Computed values

Q: What does r2SCAN give for GeSb₂Y in Cmcm?
A: The volume is 27.4 Å³/atom.

Task: estimate the r2SCAN result for MgAl2N2 in R-3m.
Answer: net moment 0.00 μB/atom

Q: What does HSE06 give for NaSiSe2 in P2/c?
A: The computed band gap is 2.68 eV.

Task: estimate the r2SCAN result for a (001)-oriented surface of AcCaGe₂Ru₂ in Pmma.
Answer: surface energy 0.38 J/m2

Task: estimate the r2SCAN+rVV10 result for AgNb2Se4 in R-3m.
Answer: volume 20.9 Å³/atom

Q: What does rev-vdW-DF2 give for Br₈Cl₇Ga₈Sb in C2?
A: The density is 3.52 g/cm³.

Task: estimate the r2SCAN result for Cl₁₆Li₃₁MnO₈ in P4mm.
Answer: net moment 0.11 μB/atom

Task: estimate the r2SCAN+rVV10 result for SnGe9 in I-4m2.
Answer: volume 23.7 Å³/atom

Q: What does r2SCAN+U+rVV10 give for CoHPO3·H2O in Pc?
A: The net moment is 0.00 μB/atom.

Q: What does r2SCAN+D4 give for LuTe₃ (lutetium tritelluride) in P2₁/m?
A: The exfoliation energy is 13.4 meV/Å².

Task: estimate the r2SCAN+rVV10, against HSE06's band edges result for a hydrogen interstitial defect in Mg₃SiTe in R3̄m.
Answer: defect's donor level, below the conduction-band bottom 0.36 eV, defect's acceptor level, above the valence-band top 0.73 eV, defect's deepest level, from the nearer band edge 0.36 eV and formation energy of interstitial H⁺ at the valence-band top 0.92 eV

Task: estimate the r2SCAN result for the (10-15) surface of BaCuH in P63/mmc.
Answer: work function 2.16 eV